First-principles data

1. c-BN:Si (F-43m) with Si_N on 1.56% of N sites, 1.3×10²¹ cm⁻³, periodic array of neutral dopants, at the undoped r2SCAN lattice, a competing form, site symmetry -43m: DFT-r2SCAN (remark: not checked against measurements) energy relative to the preferred form with site symmetry 3m 0.14 eV, mean nearest-neighbor distance of Si 1.806 Å, displacement of Si from the lattice site 0.00 Å, magnetic moment per dopant 1 μB